Computed values

[PBEsol] face-centered cubic Ti, (110) surface plane, film 4.3 angstroms in thickness: surface energy per unit area = 2.07 J m⁻² [observed: Ti (P63/mmc): mean surface energy 1.7 J/m²]
[PBE] rock-salt ZrN, (110) surface plane, film 11.4 angstroms in thickness: surface energy per unit area = 2.55 J m⁻²
[SevenNet-0 (machine-learned potential)] tetragonal PdAu2 intermetallic (space group I4/mmm), (001) surface plane, film 12.1 angstroms in thickness: surface energy per unit area = 0.91 J m⁻²
[SevenNet-l3i5 (machine-learned potential)] monoclinic tantalum vanadium oxide TaVO5 (space group P21/m), (010) surface plane, film 3.7 angstroms in thickness: surface energy per unit area = 0.46 J m⁻²
[MACE-MPA-0+D3(BJ) (machine-learned potential)] trigonal CdHgSSe (space group P3m1), (11-20) surface plane, film 6.5 angstroms in thickness: surface energy per unit area = 0.38 J m⁻²
[PW91] TaNbN2 (space group Amm2), (100) surface, 10.3 Å film (remark: doubtful: it includes the strain energy of another functional's geometry): surface energy per unit area = 2.96 J m⁻²
[PBE] ZrSi2 (space group Cmcm), (001) surface, 9.2 Å film: surface energy per unit area = 1.51 J m⁻²
[PBEsol+D3(BJ)] rhombohedral sodium bismuth fluoride NaBiF4 (space group R-3m), (11-20) surface plane, film 4.1 angstroms in thickness: surface energy per unit area = 0.55 J m⁻²
[PBEsol] LiBiSeTe (space group Pmn21), (100) surface, 4.5 Å film: surface energy per unit area = 0.19 J m⁻²
[PBE] C54 TiSi2 (space group Fddd), (001) surface plane, film 10.6 angstroms in thickness (remark: doubtful: it includes the strain energy of another functional's geometry): surface energy per unit area = 1.88 J m⁻²
[vdW-DF-cx] perovskite BaZrS3, (100) surface plane, film 14.2 angstroms in thickness (remark: doubtful: it includes the strain energy of another functional's geometry): surface energy per unit area = 0.72 J m⁻²
[EAM (force field)] Fe3CoPdNi (space group Cm), (010) surface, 5.4 Å film: surface energy per unit area = 1.72 J m⁻²
[LDA] tetragonal scandium gallium nitride Sc2GaN3 (space group I4/mmm), (001) surface plane, film 19.7 angstroms in thickness (remark: doubtful: it includes the strain energy of another functional's geometry): surface energy per unit area = 1.25 J m⁻²
[PBEsol] monoclinic NiAl3 intermetallic (space group C2/m), (010) surface plane, film 5.6 angstroms in thickness: surface energy per unit area = 1.39 J m⁻²
[PBE] orthorhombic titanium platinum silicide TiPtSi2 (space group Pmc21), (010) surface plane, film 14.0 angstroms in thickness: surface energy per unit area = 1.28 J m⁻²
[WC] PdSeS (space group Pca21), (100) surface, 5.8 Å film (remark: doubtful: it includes the strain energy of another functional's geometry): surface energy per unit area = 0.28 J m⁻²
[PBE] orthorhombic Si2N2O (space group Cmc21), (110) surface plane, film 18.8 angstroms in thickness (remark: doubtful: it includes the strain energy of another functional's geometry): surface energy per unit area = 1.80 J m⁻²
[vdW-DF-C09] orthorhombic rhenium cobalt phosphide ReCoP (space group Pnma), (010) surface plane, film 3.8 angstroms in thickness (remark: doubtful: it includes the strain energy of another functional's geometry): surface energy per unit area = 2.89 J m⁻²
[LDA] rhombohedral scandium aluminum oxide ScAlO3 (space group R3c), (11-20) surface plane, film 10.2 angstroms in thickness (remark: doubtful: it includes the strain energy of another functional's geometry): surface energy per unit area = 2.04 J m⁻²
[PBE] Pt3Se4Te2 (space group C2/m), (100) surface, 13.4 Å film: surface energy per unit area = 0.61 J m⁻²
[PET-OMat-S (machine-learned potential)] orthorhombic Co2PtCu intermetallic (space group Pmmm), (110) surface plane, film 8.4 angstroms in thickness: surface energy per unit area = 1.67 J m⁻²
[PBEsol] tetragonal rubidium potassium chloride RbKCl2 (space group P4/mmm), (110) surface plane, film 9.4 angstroms in thickness (remark: doubtful: it includes the strain energy of another functional's geometry): surface energy per unit area = 0.10 J m⁻²
[PBE] In2GaAl2P5 (space group R3m), (11-20) surface, 8.0 Å film: surface energy per unit area = 0.66 J m⁻²
[PET-MAD-S 1.6 (machine-learned potential)] rhombohedral lead tin selenide Pb4SnSe5 (space group R-3m), (11-20) surface plane, film 6.6 angstroms in thickness: surface energy per unit area = 0.53 J m⁻²
[PBE] guanajuatite (Bi2Se3), (100) surface plane, film 17.5 angstroms in thickness: surface energy per unit area = 0.05 J m⁻²
[PET-OMat-S (machine-learned potential)] trigonal FeCo2 intermetallic (space group P-3m1), (11-20) surface plane, film 4.9 angstroms in thickness: surface energy per unit area = 2.44 J m⁻²
[PBE] HfZr2CN2 (space group Immm), (010) surface, 6.9 Å film: surface energy per unit area = 1.47 J m⁻²
[PBEsol] cubic Li2PdAl intermetallic (space group F-43m), (110) surface plane, film 8.6 angstroms in thickness (remark: doubtful: it includes the strain energy of another functional's geometry): surface energy per unit area = 1.10 J m⁻²
[PBE] TiTaAlC (space group P63mc), (11-20) surface, 4.6 Å film: surface energy per unit area = 2.62 J m⁻²
[PET-MAD-S 1.6 (machine-learned potential)] cubic silver selenide AgSe (space group F-43m), (110) surface plane, film 10.3 angstroms in thickness: surface energy per unit area = 0.33 J m⁻²
[MACE-MPA-0 (machine-learned potential)] cubic Be3Mn intermetallic (space group Pm-3m), (111) surface plane, film 11.2 angstroms in thickness: surface energy per unit area = 2.24 J m⁻²
[PBE] orthorhombic tantalum vanadium nitride TaVN2 (space group Imm2), (100) surface plane, film 8.6 angstroms in thickness: surface energy per unit area = 3.06 J m⁻²